Calculated properties

| crystal | symmetry | functional | ΔE(H*) − ΔE(CO*) computed with r2SCAN [eV] |
|---|---|---|---|
| Pd$_4$Si$_4$Sr | I4/m | r²SCAN | 0.59 |